Computed values

[RPBE//rev-vdW-DF2] H transfer from CH₃OH* to hfac* to form Hhfac* and CH₃O* on the Ir(111) surface, Hhfac: hexafluoroacetylacetone (enol), hfac: hexafluoroacetylacetonate (remark: a lower minimum lies just before the saddle; the top lies below the separated reactants or products): E_a relative to separately adsorbed reactants = 0.21 eV
[r2SCAN+rVV10//rev-vdW-DF2] reaction Rh(C2H4)2(Cp)* + H* → Rh(C2H4)2* + CpH* on Rh(211) (remark: the same calculation in rev-vdW-DF2 missed its lab check; only an estimate, as no saddle converged; the slab's lower magnetic state isn't used): E_a relative to separately adsorbed reactants = 0.86 eV
[RPBE//rev-vdW-DF2] the reaction MoO2(acac)2* + O* → MoO2(acac)* + CH3C(O)2CHC(CH3)O* on Mo(321), acac: acetylacetonate (remark: the barrier may be far too high, as the path may not begin at the reactant's lowest pose; only an estimate, as no saddle converged): E_a relative to separately adsorbed reactants = 2.07 eV
[rev-vdW-DF2] the reaction cyclo[C(C(C)(CH2))CCHC(CH3)(O)CHCH]* + O* → cyclo[C(C(C)(CH2))CCC(CH3)(O)CHCH]* + OH* on Ru(10-11) (remark: this method missed its lab check; the barrier may be too low, as DFT didn't follow the whole path): E_a relative to separately adsorbed reactants = 1.60 eV
[rev-vdW-DF2] CHCHCCHCH* + O* -> CHCHCCHC* + OH* on Ni (111) (remark: this method missed its lab check): E_a relative to separately adsorbed reactants = 1.51 eV
[r2SCAN+rVV10//rev-vdW-DF2] reaction CuCl* + H* → Cu* + HCl* on Al-terminated θ-CuAl2(001) (remark: the same calculation in rev-vdW-DF2 missed its lab check; a lower minimum lies just before the saddle): E_a relative to separately adsorbed reactants = 1.68 eV
[RPBE//rev-vdW-DF2] the reaction TiBr4* + AlCl3* → AlBrCl3* + TiBr3* on Al-terminated γ-TiAl(110) (remark: close to its periodic image, so may depend on the cell's size; further bonds break past the saddle): E_a relative to separately adsorbed reactants = 1.11 eV